DFT results

r2SCAN+rVV10 run on Hf2TeO6 [P-31m] finished: calculated band gap = 1.81 eV
AMSET without the carriers' screening of phonons (r2SCAN's bands fitted to HSE06's, with spin-orbit coupling) run on monoclinic NaYSnTe3 [C2/m], temperature: 600, bands: hse06, carriers: holes, doping: 19 finished: Seebeck coefficient with 10¹⁹ holes per cm³ at 600 K by AMSET = 212 μV/K
r2SCAN meta-GGA run on Na6ZnO4 [P63mc] finished: volume = 12.9 Å³/atom
HSE06 hybrid DFT run on orthorhombic Mn2SnS4 [Cmmm] finished: calculated band gap = 1.44 eV
r2SCAN meta-GGA run on orthorhombic DyAuAl [Pnma] (remark: 4f moments left out) finished: net moment = 0.00 μB/atom
r2SCAN meta-GGA run on hexagonal Pd2Ge finished: energy of formation = -0.52 eV/atom
r2SCAN meta-GGA run on hexagonal tantalum disilicide, (21-30) surface plane finished: surface energy = 2.36 J/m2
an independent-particle absorption spectrum (r2SCAN, shifted to G0W0's gap) run on tetragonal Ta2O3Cl3 [P4/mmm], gap: G0W0, wavelength: 444, thickness: 500 finished: calculated height of the onset of absorption above the band gap = 0.10 eV, refractive index at 444 nm = 1.78, birefringence at 444 nm = 0.111
DFT (PBEsol) run on hexagonal Th5Sn3B [P6_3/mcm] finished: bulk modulus = 85 GPa
a learned potential, Reuss's bound at 300 K, on a structure that the potential relaxed and DFT didn't run on Co2FeGe [Fm-3m] finished: Reuss bulk modulus at 300 K by a learned potential = 185.6 GPa
r2SCAN meta-GGA run on hexagonal MgCu2Sn [P6_3/mmc] finished: shear modulus = 29 GPa, Young's modulus = 79 GPa
r2SCAN meta-GGA run on D03 FeCo3 finished: net moment = 2.14 μB/atom